Calculations on YMnSi (P4/nmm) with r²SCAN yield a largest atom-resolved magnetic moment of 3.59 μ_B, a μ_0M_s of 0.00 T, a magnitude of the spin polarization at the Fermi level of 0.0 % and a min(E_non-FM) − E_FM of -164 meV per magnetic atom. With r²SCAN+rVV10, we obtain for YMnAsO (P4/nmm) a largest atom-resolved magnetic moment of 3.76 μ_B, a μ_0M_s of 0.00 T and a min(E_non-FM) − E_FM of -512 meV per magnetic atom. With r²SCAN+U, we obtain for CrMoO3 (R-3) a largest atom-resolved magnetic moment of 2.42 μ_B, a μ_0M_s of 0.00 T and a min(E_non-FM) − E_FM of -171 meV per magnetic atom. With r²SCAN, we obtain for RaFe2AsP (I4mm) a largest atom-resolved magnetic moment of 2.79 μ_B, a μ_0M_s of 0.00 T, a magnitude of the spin polarization at the Fermi level of 0.0 % and a min(E_non-FM) − E_FM of -319 meV per magnetic atom. Calculations on FeAlO3 (R3c) with r²SCAN+U yield a largest atom-resolved magnetic moment of 3.92 μ_B, a μ_0M_s of 0.00 T and a min(E_non-FM) − E_FM of -138 meV per magnetic atom. As measured, FeAlO3 (orthorhombic, Pna21) has a saturation moment per atom of 0.08 μB (powder, approximate, spontaneous magnetization per Fe).